crystal, theory, shear modulus of elasticity [GPa], Young's modulus of elasticity [GPa]
β-NaGaO₂, r2SCAN+rVV10, 33, 88